* Ru(0001)-p(2×2)-O (θ = 1/4, hcp sites), surface Ru atom (bonded to 9 Ru, and to P of the adsorbate; 1.2 Å below the adsorbate-free surface's top heavy atom; one of 2 alike) beside reacted PCl3 (split into ClP (on O and Ru) and 2 × Cl (on Ru)), adsorbate coverage of 0.99 per nm²: RPBE ΔSCF on r2SCAN+rVV10 geometries (remark: its lab check passed, but had no case like this; other products may be lower) binding energy Eb of the ruthenium 3d5/2 level with respect to the Fermi energy after calibration to one experimental line 279.76 eV, ruthenium 3d5/2 core-electron binding energy shift (ΔCEBE) from the same level in the substrate -0.23 eV
* Si (P63/mmc), Sn substituting for Si at the I3-type (T2) stacking fault on the (0001) plane, in the q = 0 charge state: r2SCAN (VASP) Bader charge of Sn at the site nearest the fault plane 0.1 e, d_min(Sn–Si) at the site closest to the fault plane 2.525 Å, Sn off-site displacement (site nearest the fault plane) 0.01 Å, tin Bader net charge away from the fault (bulk-like site) 0.1 e, smallest tin–silicon separation well away from the fault 2.530 Å, Sn off-site displacement (far from the fault plane) 0.01 Å
* MoOCl4* dissociation to MoCl4* + O* on Cl/Mo(110) with 8.0 Cl atoms/nm², supercell area of 1.12 nm²: RPBE//rev-vdW-DF2 (remark: the layer rearranges into a higher form than its reference, and a lower one may exist; an adsorbed state may be short-lived; the reactant is unbound in this method, so this means little) forward activation barrier from the adsorbed reactant 0.05 eV
* gaseous CoI(CO)3⁺, doublet, cation of: tricarbonyliodocobalt: ωB97X-D3(BJ) (remark: a ground state's spin is unsure) Co–I interatomic distance 2.469 Å, shortest Co–C bond length (central atom to ligand) 1.891 Å, longest center-to-ligand Co–C distance 1.914 Å, smallest angle between two Co–C bonds at the same Co atom 97 degrees, maximum bond angle θ(C-Co-C) 167 degrees, smallest angle between Co–C and Co–I bonds at the same Co atom 83 degrees
* hydroxylated (101) surface of α-cristobalite SiO2, 4.9 OH nm⁻², all single silanols, reaction O-AlEt2* + H2O + H2O → O-AlEt(OH)* + C2H6 + H2O (co-reactant's ligand exchange; following O-H* + AlEt3 → O-AlEt2* + C2H6; the grafted Al is bonded to one O and one OH of the surface), 1.63 nm² supercell: rev-vdW-DF2//r2SCAN+rVV10 (remark: not checked against measurements) energy of co-adsorbing both molecules ahead of reaction (negative when bound) -1.43 eV, ΔE_rxn from the separated reactants to the separated products -1.89 eV, reaction energy ΔE, separated reactants → adsorbed products (before desorption) -3.01 eV, desorption energy E_des of both volatile products 1.12 eV
* SiH2I2/NH-terminated TiN(111), NH filling the next N layer, coverage 1.08 per nm², reacted: split into SiH2 (on N) and 2 × I (unbound), 2 I-Si bonds opened: vdW-DF2 (remark: not checked against measurements; an idealized termination; other products may be lower) adsorption energy with surface reaction, referenced to the gas-phase molecule (exothermic negative) -0.33 eV
* amorphous Al2O3 with 7.2 OH per nm², reaction O-[C3H9Si]* + Mo(NMe2)4 → O-Mo(NMe2)3* + [C3H9Si]NMe2 (Mo(NMe2)4 = tetrakis(dimethylamido)molybdenum) at a full inhibitor layer of (dimethylamino)trimethylsilane (bound by SiMe3(NMe2) + H* → SiC3H9* + C2H7N; 2.7 per nm²), less one molecule per cell,, 1.11 nm² cell: HSE06-D3(BJ)//r2SCAN+rVV10 (remark: not checked against measurements; one patch of a glass that a learned potential made; the separated products may be too high; the slab has a lower form) ΔE_rxn (separated reactants → separated products) 0.10 eV
* gas-phase dissociative ionization e⁻ + Si(NMe2)2(NEtMe) → Si(NMe2)(NEtMe) + NMe2⁺ + 2 e⁻: B2GP-PLYP-D3(BJ)//ωB97X-D3(BJ) (remark: not checked against measurements; a ground state's spin is unsure; the ion is taken intact, though it has a lower isomer) 0 K thermochemical limit for the reaction 10.82 eV
* SiH3* → SiH2* + H* on the Si-terminated CoSi2(111) surface: r2SCAN+rVV10//rev-vdW-DF2 (remark: the same calculation in rev-vdW-DF2 missed its lab check) forward activation barrier from the adsorbed reactant 0.15 eV
* Si-doped monoclinic HfO2 (P21/c) with 6.25% of cation sites doped and uncompensated O vacancies on 1.56% of O sites, unstressed, disorder represented by a single Hf30Si2O63 quasirandom cell: HSE06 on r2SCAN+rVV10 geometries (remark: not checked against measurements) highest occupied level relative to that of the polar Pca2_1 phase, aligned at the anions -1.75 eV, conduction band edge relative to that of the polar Pca21 phase, with levels aligned at the anions -0.16 eV
* silicon-doped InAs (F-43m) with a dopant concentration of 5.6×10²⁰ atoms/cm³ (3.12% of the indium replaced), neutral dopant repeated periodically, cell clamped at the dopant-free r2SCAN+rVV10 lattice, SO coupling ignored: TASK on r2SCAN geometries (remark: not checked against measurements) Ω_cell × rms electron–dopant matrix element Mkk′ for k and k′ 0.90 Å⁻¹ apart at 1.27 eV from the band edge 210 eV Å³
* amorphous InGaZnO4 generated with a cooling rate of 3 K/ps, O atom (of a hydroxyl; neighbours In at 2.11 Å (which has 6 O), In at 2.14 Å (6 O); H at 0.980 Å; 0.98 Å from the defect) at interstitial H (charge +1; as a hydroxyl; nearest metals In at 2.6 Å, Zn at 2.6 Å, In at 2.6 Å, Ga at 2.7 Å and Zn at 2.9 Å), spectral broadening 1 eV, measured ZnO peak used as the energy calibration standard: LAK with a full core hole on r2SCAN geometries (remark: not checked against measurements; a learned potential made the glass; includes a lasting rearrangement of the glass) cross section at the 1st of 3 maxima in the O K-edge NEXAFS spectrum 0.98 Mb, O K-edge absorption cross section at the 2nd of 3 peaks 1.28 Mb, O K-edge XAS peak height (absolute cross section, 3rd of 3 peaks) 0.34 Mb